Computed values

formula; system; theory; remark; quadrupole coupling eQVzz/h of ¹⁷O [MHz]; field-gradient asymmetry η
hafnon (hafnium orthosilicate); Mn(Hf), charge +1, spin 2, about Cs symmetry, nucleus: O with 1 Si at 1.64 Å, 1 Mn at 1.89 Å and 1 Hf at 2.19 Å, 1.89 Å from the atom with the most spin, mean of 2 alike; HSE06; "the ground state is unsure; the sign means little, as η is near 1"; 5.73; 0.90